First-principles data

- NbMoSi4 [C2/m], at 4.5 GPa: HSE06 theoretical band gap 0.00 eV
- TlGe₂Sb [I4̄2d, tetragonal]: PBEsol theoretical band gap 0.00 eV